Calculated properties

compound; system; method; remark; enthalpy at 298 K relative to the separated reactants [kJ/mol]
intermediate in the gas-phase ligand-exchange reaction TaI5 + Al(CH3)3 → Ta(CH3)I4 + Al(CH3)2I; singlet state, after bond formation but before bond cleavage; PBE0-D3(BJ)//ωB97X-D3(BJ); not checked against measurements; -66.1
an intermediate of the gas-phase reaction Al(CH3CH(CH3)O)(CH3)2 + cyclo[OSiH2OSiH2OSiH2OSiH2] → Al(OSiH2OSiH2OSiH2OSiH2OCH(CH3)2)(CH3)2; "singlet, with both the old and the new bonds; second reactant: a molecular model of a siloxane ring of four Si; surface modeled: silica"; PW6B95-D3(BJ)//ωB97X-D3(BJ); not checked against measurements; -100.9
product complex for the gas-phase ligand-exchange reaction RhCl3 + BH3 → RhHCl2 + BH2Cl; spin singlet; ωB97M-V//ωB97X-D3(BJ); "not checked against measurements; a ground state's spin is unsure"; -233.4
intermediate in the gas-phase ligand-exchange reaction TiF4 + AlI3 → TiF3I + AlFI2; singlet state, after bond formation but before bond cleavage; PW6B95-D3(BJ)//ωB97X-D3(BJ); not checked against measurements; -77.8
an intermediate of the gas-phase ligand exchange TiCpCl3 + AlH3 → TiHCpCl2 + AlH2Cl; singlet, with both the old and the new bonds; ωB97M-V//ωB97X-D3(BJ); not checked against measurements; -89.1
exit-channel complex of the gas-phase HfF4 + Si2H6 → Hf(SiH3)F3 + SiH3F silylation; spin singlet; PW6B95-D3(BJ)//ωB97X-D3(BJ); not checked against measurements; 53.1
intermediate in the gas-phase ligand-exchange reaction MoO2F2 + BH3 → MoH(O)2F + BH2F; singlet, whose only reacting bonds are the old Mo-F and the new Mo-H, off the path; PW6B95-D3(BJ)//ωB97X-D3(BJ); not checked against measurements; -89.8
association complex formed by ScCl3 and SiH2I2 in the gas phase before they exchange ligands to yield ScCl2I and SiH2ClI; spin singlet; ωB97M-V//ωB97X-D3(BJ); not checked against measurements; -68.0